Compound & Space group & Theory & Net magnetic moment [μB/atom] \\
\hline
CeN6Np2Zr3 & C2/m & r2SCAN & 0.00 \\
AuC2SZr4 & P-6m2 & r2SCAN & 0.10 \\
Cr2Li4O10Si3 & C2/c & r²SCAN+U & 0.00 \\
CrNi14Ge & P4/mmm & r2SCAN & 0.31 \\
Nb2O8PuRb3 & P-3m1 & r2SCAN & 0.36 \\
GaMnRhRu & F-43m & r2SCAN & 0.00 \\
FeMo5Nb6 & Immm & r2SCAN & 0.00 \\
MnMoF6 & P-1 & r²SCAN+U & 0.00 \\
Fe2MoRh5 & I4/mmm & r2SCAN & 0.00 \\
MnNiO7P2 & C2 & r²SCAN+U & 0.00 \\
PtTe6Ti3 & R-3 & r2SCAN & 0.00 \\
La5Mg4Sn & P4/mmm & r2SCAN & 0.03 \\
AlFeSi & I4mm & r2SCAN & 0.00 \\
O8PdS2Sr & R-3 & r2SCAN & 0.00 \\
MoCr2 & Cmcm & r2SCAN & 0.00 \\
CGe6La12 & R-3 & r2SCAN & 0.00 \\
FeNiSi & P-62m & r2SCAN & 0.00 \\
CoCr3Na3S8 & R-3m & r2SCAN & 0.53 \\
Cr3Mg3O8 & R-3m & r²SCAN+U & 0.57 \\
F3Sr & P21/m & r2SCAN & 0.00 \\
Ce2Te7Th2 & Cm & r²SCAN+rVV10 & 0.00 \\
Ag6Cl12Re & R-3 & r²SCAN+rVV10 & 0.06 \\
EuKNaO5Ta & P4/nmm & r2SCAN & 0.00 \\
CuInTi2 & I4/mmm & r2SCAN & 0.00 \\
LaAg2MnCl8 & P-1 & r²SCAN+U+rVV10 & 0.33 \\
Cu2NiPd8 & C2/m & r2SCAN & 0.27 \\
NiTi2V3 & R-3m & r2SCAN & 0.00 \\
gamma1-Al8Cr5 & - & r2SCAN & 0.00 \\
GdMn2O5Ra & P4/mmm & r²SCAN+U & 0.78 \\
Cl4FeKRb & P21 & r²SCAN+U+rVV10 & 0.00 \\
CrCs3O4 & C2 & r²SCAN+U & 0.12 \\
Ca2RuF8 & C2/m & r2SCAN & 0.00 \\